First-principles data

Ag2CuAl3 (space group P4/mmm) | HSE06 hybrid DFT | density of states within about 0.2 eV of the Fermi energy 0.296 states/eV per atom
rhombohedral CdZn₃SnO₆ (space group R3m) | r2SCAN meta-GGA | unit-cell parameter a 3.390 angstrom | lattice constant c 41.99 angstrom | crystallographic density D_x 6.237 g cm⁻³ | mean nearest-neighbour (NN) spacing 2.017 angstrom
trigonal HfMn₃Ga₈ (space group P3m1), external pressure of 3 GPa | WC | density of states within about 0.4 eV of the Fermi energy 0.479 states/eV per atom | degree of spin polarisation around E_F -3.83 % | maximum atom-resolved spin moment 3.523 μ_B
monoclinic BaPd₂S₄ (space group P2₁/m), -1.6% isotropic strain within the (001) plane | r2SCAN meta-GGA | unit-cell parameter a 6.642 angstrom | b-axis length 6.708 angstrom | lattice constant c 7.410 angstrom | crystallographic density D_x 5.130 g cm⁻³ | mean nearest-neighbour (NN) spacing 2.379 angstrom | shortest bond length from Pd to its first coordination sphere 2.323 angstrom